1. β-Si3N4, silver at an interstitial site (Ag_i): r2SCAN (remark: may be far off, from a poor partition) silver Bader net charge at a total defect charge of +1 0.54 e, silver Bader net charge at a total defect charge of 0 0.02 e, silver Bader net charge at a total defect charge of -1 -0.49 e, silver Bader net charge at a total defect charge of -3 -0.38 e
2. α-GeTe (R3m), Ag on Ge's site: r²SCAN+rVV10 silver Bader net charge at a total defect charge of -1 0.19 e